Calculated properties

1. orthorhombic barium carbonate in #62: HSE06 hybrid DFT net magnetic moment 0.0 μB/atom
2. BaCaAlTaO6 in #216: r2SCAN meta-GGA net magnetic moment 0.0 μB/atom